| Crystal | Symmetry | System | Theory | Remark | Result |
|---|---|---|---|---|---|
| Pd₃NiSe₄ | P4₂/m | chromium at the palladium position (site 1 of 2), site fraction 1/12 | GGA-PBEsol | - | net spin magnetic moment per cell 3.982 μ_B; max. atomic spin moment ms 3.365 μ_B |
| NiSb2 | Pa-3 | (001) surface, 9.3 Å film | HSE | - | computed band gap Eg 0.0 eV |
| CsSnF₂Br | Cm | (010)-oriented surface, film thickness 10.7 Å | HSE12s | - | electron affinity χ 2.1 eV |
| WTi2SiC4 | P3m1 | - | GGA-PBEsol | - | bulk modulus K 200 GPa |
| In₆AsSb₅ | C2 | silicon at the arsenic position, site fraction 1/4 | r²SCAN | - | lattice constant a 6.477 Å; lattice constant b 19.41 Å; unit cell dimension c 6.473 Å; avg. dopant–NN distance (4 neighbors) 2.601 Å; volumetric strain based on volume per atom -0.554 % |
| Au₄AgSn | - | (010) slab, ~13 Å thick, indexed on the ordered crystal's axes, outermost Au replaced by Co | HSE | - | magnetic moment 0.4 μB per atom |
| La₃Zn₂ | I4/mmm | (101)-oriented surface, film thickness 3.7 Å | r²SCAN+rVV10 | - | γ_surf 1.1 J/m2 |
| Ge₃Te₄ | - | (001) slab, thickness ≈ 12 Å | r²SCAN | - | electron work function 4.8 eV |
| Cu9CoSb2 | P-3m1 | - | r²SCAN | doubtful | near-Fermi-level density of states (DOS, window half-width ≈ 0.4 eV) 0.323 states/eV per atom; alloy formation enthalpy from the Pm3̄m parent compounds Cu₃Sb and Cu₃Co 39.49 meV/atom |
| Ca₃Zn₂Si₄ | C2/m | - | GGA-PBEsol | - | lowest q = 0 optical phonon frequency ν_opt (minus sign if imaginary) 73.15 cm-1 |
| Ag2GaAlSe4 | I-4 | neutral Al vacancy, 32-atom cell, from the pure elements | LDA | doubtful: it includes the strain energy of another functional's geometry | E_form 4.4 eV |
| Pt₄Au₅ | I4/mmm | - | HSE03 | - | near-Fermi-level density of states (DOS, window half-width ≈ 0.4 eV) 0.582 states/eV per atom |
| TiMoSiC₃ | P3m1 | neutral carbon vacancy (site 2 of 6), 48 atoms/cell | GGA-PBEsol | - | near-Fermi-level density of states (DOS, window half-width ≈ 0.4 eV) 0.230 states/eV per atom |
| tetragonal NaAlH₄ | - | (101)-oriented surface, film thickness 4.5 Å | PET-OMAD-S (machine-learned potential) | - | γ_surf 0.2 J/m2 |
| Ti₂Ni | Cmcm | (010)-oriented surface, film thickness 8.6 Å | LDA | - | near-Fermi-level density of states (DOS, window half-width ≈ 0.2 eV) 1.375 states/eV per atom |
| CuAl8 | - | (100) film, about 8 Å thick ({110} on the underlying cubic axes) | BEEF-vdW | - | near-Fermi-level density of states (DOS, window half-width ≈ 0.2 eV) 0.354 states/eV per atom |
| Co4Pt5Ni | P4/mmm | - | AM05 | doubtful: it includes the strain energy of another functional's geometry | E_form -0.1 eV/atom |
| Hf2VPd9 | P4/mmm | neutral Pd-on-Hf antisite, 24-atom cell, from the pure elements | HSE | doubtful: it includes the strain energy of another functional's geometry | E_form 4.2 eV |
| Ir2Ni10CuAu3 | Pmmm | - | GGA-PBEsol | - | E_form 0.1 eV/atom |
| GaAl₃P₃Sb | P3m1 | indium at the gallium position, site fraction 1/4 | HISS | - | computed largest Eg near the Fermi energy 0.960 eV; computed gap between the highest occupied and lowest unoccupied levels 0.960 eV |
| InGa₃Al₄P₈ | R3m | - | GW (G0W0 from PBEsol) | - | computed largest Eg near the Fermi energy 1.559 eV; computed gap between the highest occupied and lowest unoccupied levels 1.559 eV |
| Ag₂SnSb | P2₁/m | neutral tin-on-silver antisite defect (site 2 of 2), 32-atom supercell, referenced to the pure elements | r²SCAN-L | doubtful: it includes the strain energy of another functional's geometry | E_form 0.4 eV |
| Pb₂RuBiO₆ | P2₁/c | - | vdW-DF2 | not the ground state | near-Fermi-level density of states (DOS, window half-width ≈ 0.4 eV) 0.248 states/eV per atom; spin polarization near the Fermi level 16.84 %; max. atomic spin moment ms 1.855 μ_B |
| LaZnAsN | P63mc | - | HSEsol | - | near-Fermi-level density of states (DOS, window half-width ≈ 0.4 eV) 0.656 states/eV per atom |